1. HCHO* → HCO* + H* on Ru(0001) with 1.3 2,3-dimethylbutadiene molecules per nm² preadsorbed, 1.59 nm² cell, dmbd: 2,3-dimethylbutadiene: rev-vdW-DF2 (remark: this method missed its lab check on clean surfaces' barriers; the clean surface's cell may differ in width) change in apparent activation energy relative to the clean surface, both measured from the gas phase -0.05 eV
2. reaction MoCp2Cl2* → Mo(cyclo[CCHCHCHCH])CpCl2* + H* on Mo(110) precovered with 1.7 (Cp) per nm², 1.75 nm² surface supercell: RPBE//rev-vdW-DF2 (remark: the barrier may be too low, as DFT didn't follow the whole path) change in apparent activation energy relative to the clean surface, both measured from the gas phase 0.84 eV